Mg₂Cd₄Se₂S₃Te [Cm] by HSE06 → theoretical direct band gap 1.823 eV
Nb₇Sn [I4/mmm] by SG4 → DOS within ~0.2 eV of E_F 1.208 states/eV per atom
NbZrTi2O8 [P422] by r2SCAN → maximum site-projected spin moment 0.764 μB
HfIrFeB₂ [I4̄m2] by HSE06 → DOS within ~0.2 eV of E_F 0.335 states/eV per atom
HfPd₄In₃ [R3̄m] by PET-OMAD-S (machine-learned potential) (remark: without LO-TO splitting) → highest phonon wavenumber at q = 0 (without LO–TO splitting) 155 cm-1
HfNi5As [P4/mmm] by SevenNet-0 (machine-learned potential) → formation energy from the elements -0.41 eV/atom
BaAlBO₃F₂ [P6₃/m], 8 GPa by HSE06+BSE → E_b (lowest direct exciton) 1.810 eV, first bright exciton energy E_X 7.928 eV, n(589 nm) with excitonic effects 1.741
C₅BCl₂MnO₅ [Fdd2], 3 GPa by LDA → theoretical direct band gap 3.625 eV
Hf₃V₃GeSi₂ [P6̄2m] by PET-OMat-S (machine-learned potential) → C44 109.8 GPa, Hill-averaged Poisson ratio 0.292, polycrystalline longitudinal sound velocity 5.370 km s⁻¹, speed of sound (shear waves, polycrystal) 2.911 km s⁻¹, Debye temperature Θ_D from the average sound velocity 381.2 K
Fe5Al4Ge [P4/mmm] by HSE06 (remark: doubtful: the cell isn't fully relaxed) → volume per atom 12.3 A^3/atom
In₃Ga₂P₂Sb₃ [R3m] by PET-OMat-S (machine-learned potential) → formation energy from the elements -0.10 eV/atom
PdSe [R3̄m], using the PtSe cell parameters by r2SCAN+rVV10 → mean nearest-neighbour distance 2.444 Å, mean Pd-site bond distance (CN = 6) 2.556 Å